According to r²SCAN on r²SCAN+rVV10 geometries, a C atom (bonded to 2 H, C and Ga; one of 3 alike) of intact adsorbed GaEt3 on fully oxygen-covered TiN(111), with the O adatoms extending the N sublattice and a third of them carrying H (coverage 1.08 per nm²) (remark: an idealized termination) has a ground-state Bader charge of C of -0.36 e.